Simulation summary

CH₃CCHC* dissociation to CH₂CCHC* + H* at the (111) surface of nickel was studied in harmonic transition-state theory on RPBE//rev-vdW-DF2, where its log10 kf(200 °C) in s⁻¹ equals 7.3, its log10 kf(300 °C) in s⁻¹ equals 8.2, its log10 kf(400 °C) in s⁻¹ equals 8.8 and its log10 of the backward rate constant in site⁻¹ s⁻¹ at 300 °C and unit coverages equals 8.8.